Crystal, Space group, Method, Result
orthorhombic CsYMgS3, No. 63, r2SCAN + spin-orbit coupling, r2SCAN gap with SOC 3.26 eV
tetragonal Pd12Sn3Te, No. 123, r²SCAN, interband contribution to ε_2 at 0.5 eV 36; interband contribution to ε_2 at 0.75 eV 36; interband contribution to ε_2 at 1 eV 52; interband contribution to ε_2 at 1.25 eV 50; interband contribution to ε_2 at 1.5 eV 42; interband contribution to ε_2 at 2 eV 33